Calculated properties

GGA-PBEsol gives N/Al(111) (single adatom) (remark: the same calculation in r2SCAN+rVV10 missed its lab check on barriers) a lowest hopping diffusion barrier of 0.733 eV.
r²SCAN+rVV10 gives a single Ru adatom on Ru(0001) with 1.5% in-plane biaxial compression (remark: not checked against measurements; functionals disagree on its spin) a lowest hopping diffusion barrier of 0.365 eV.
GGA-PBEsol gives a single Ir adatom on one layer of pseudomorphic Ir on Cu(111) (remark: not checked against measurements; the adatom is partly embedded, or the surface buckles under it; the added element's arrangement is assumed) a lowest hopping diffusion barrier of 0.529 eV and an adatom–surface atom exchange barrier, Eex of 0.882 eV.
r²SCAN+rVV10 gives a single W adatom on monolayer h-BN (remark: this method missed its lab check on barriers; the search for paths was incomplete) a lowest hopping diffusion barrier of 0.015 eV.
r²SCAN+rVV10 predicts that the Mo adatom on pseudomorphic 2 ML Pt/Ir(111) (remark: not checked against measurements; functionals disagree on its spin; the added element's arrangement is assumed) has a lowest hopping diffusion barrier of 0.200 eV.
RPBE predicts that a single Fe adatom on bare TiN(100) (remark: the same calculation in r2SCAN+rVV10 missed its lab check on barriers; the program warned about an electronic state) has a lowest hopping diffusion barrier of 0.409 eV.
rev-vdW-DF2 predicts that a single Al adatom on θ-TaN(0001), with a full layer of NH in the places of the next N (remark: the same calculation in r2SCAN+rVV10 missed its lab check on barriers; an idealized termination) has a lowest hopping diffusion barrier of 0.733 eV.
RPBE predicts that C/W(110) (single adatom) (remark: the same calculation in r2SCAN+rVV10 missed its lab check on barriers) has a lowest hopping diffusion barrier of 1.045 eV.